DFT results

DFT (r2SCAN) gives the (001) surface plane of HT-clinoenstatite magnesium metasilicate (7.4 Å film) an IP of 6.17 eV.
DFT (PBE) predicts that the (10-11) surface plane of rhombohedral dirubidium oxide (space group R-3m) (14.6 Å film) has an IP of 1.76 eV.
PBE+D3(BJ) predicts that the (100) surface of Rb2S3 (space group Cmc21) (15.1 Å film) has an IP of 4.02 eV.
DFT (PBE) predicts that the (11-20) surface plane of trigonal Al1 As3 Ga1 In1 (space group P3m1) (8.3 Å film) has an IP of 5.08 eV.
r2SCAN+D3(BJ) predicts that the (111) surface of antifluorite Li2Te (space group Fm-3m) (11.3 Å film) has an IP of 4.81 eV.
HSE06@PBE gives the (001) surface plane of monoclinic zirconium oxide (space group P21/c) (7.8 Å film) an IP of 8.37 eV.
hybrid DFT (HSE06) predicts that a 2D sheet of monoclinic Mo2 S3 Te1 (space group P21/m) (2 layers) has an IP of 6.27 eV.
HSE06@PBE predicts that a sheet of Sn3Ge5S3Se5 (space group Pm) (2 layers) (remark: doubtful) has an IP of 4.91 eV.
In the lab, GaN (P63mc) shows an ionisation energy of 7.5 eV (p-type; sum of electron affinity and band gap). DFT (PBEsol) gives the (110) surface plane of zinc-blende gallium(III) nitride (space group F-43m) (14.6 Å film) an IP of 5.82 eV.
r2SCAN+rVV10 predicts that a sheet of Sb4S3Se3 has an IP of 5.40 eV.
DFT (LDA) gives the (100) surface plane of tetragonal S4 Te1 Zn5 (space group I-4m2) (7.8 Å film) an IP of 5.18 eV.
DFT (LDA) gives the (11-20) surface plane of trigonal Cd1 Mg2 O4 Zn1 (space group P3m1) (6.6 Å film) an IP of 6.01 eV.
PBE+D4 predicts that the (10-10) surface plane of 2H-carborundum (13.3 Å film, hydrogen-capped) has an IP of 4.95 eV.
HSE03 gives the (100) surface plane of tetragonal Ge1 Sc2 Te4 (space group I-4m2) (8.9 Å film) an IP of 4.96 eV.
r2SCAN+D3(BJ)-ATM predicts that the (11-20) surface plane of rhombohedral Sb3 Sc1 Se1 Te2 (space group R3m) (8.3 Å film) has an IP of 4.35 eV.
rev-vdW-DF2 gives a 2D sheet of monoclinic Ge1 S1 Se3 Sn1 (space group Pm) (1 layer) (remark: doubtful) an IP of 5.90 eV.